Calculated properties

Crystal & Space group & Functional & Result \\
\hline
Y5AlBi2 & #55 & r2SCAN+rVV10 & mean atoms-in-molecules (AIM) basin volume for Y 20.6 Å^3; mean atoms-in-molecules (AIM) basin volume for Al 39.3 Å^3; mean atoms-in-molecules (AIM) basin volume for Bi 44.0 Å^3 \\
TlMnVS3 & Cmcm & DFT-HSE06 & calculated energy band gap 1.4 eV \\
CrMn2InN & #123 & DFT-r2SCAN & volume-normalised absorption cross-section of a small spherical particle in water over 400–700 nm 16 μm²/μm³; volume-normalised absorption cross-section of a small spherical particle in water over 700–1350 nm 4.6 μm²/μm³ \\
CdBeTe2 & #31 & r2SCAN+rVV10 & effective electron mass in the b direction 0.19 m0; electron effective mass along a 0.55 m0; electron mass parallel to the c-axis 1.3 m0 \\
SrCaInSn & #216 & DFT-r2SCAN & ε_2^inter(0.5 eV) 30; ε_2^inter(0.75 eV) 21; ε_2^inter(1 eV) 17; ε_2^inter(1.25 eV) 17; ε_2^inter(1.5 eV) 14; ε_2^inter(2 eV) 8.8 \\
Ca3SnBr8 & #166 & r2SCAN+rVV10 & electric field gradient V_zz at Ca 0.82 ×10²¹ V/m²; electric field gradient asymmetry η at the calcium nucleus 0.30; Ca quadrupolar coupling constant C_Q (absolute value) 0.805 MHz; highest NQR transition frequency for Ca 0.171 MHz; electric field gradient V_zz at Sn 2.44 ×10²¹ V/m²; electric field gradient asymmetry η at the tin nucleus 0.00 \\
YbRe3O12 & #176 & DFT-r2SCAN & μ_0M_s 0.045 T \\
LaRuRhB2 & #22 & DFT-r2SCAN & volume-normalised absorption cross-section of a small spherical particle in water over 400–700 nm 11 μm²/μm³; volume-normalised absorption cross-section of a small spherical particle in water over 700–1350 nm 5.5 μm²/μm³ \\